Computed values

With PET-OMat-S (machine-learned potential), we obtain for CuGa₂Rh₃ (space group #164) a K_0 of 184 GPa.
Calculations on Al₅Cu₄Ru (space group #123) with PBEsol yield a K_0 of 145 GPa.
Calculations on Cu₂InLaO₄ (space group #164) with SevenNet-l3i5+D3(BJ) (machine-learned potential) yield a K_0 of 109 GPa.
Calculations on GaMgScZn (space group #47) with HSE06 yield a K_0 of 69 GPa.